Computed values

According to DFT (r2SCAN), AgZn3Al3 in P63/m has an aluminum electric field gradient (V$_{zz}$) of -0.61 ×10²¹ V/m², an EFG asymmetry parameter η at the Al site of 0.81, an absolute value of the nuclear quadrupole coupling constant of aluminum of 2.16 MHz and a max. NQR freq. (Al) of 0.590 MHz.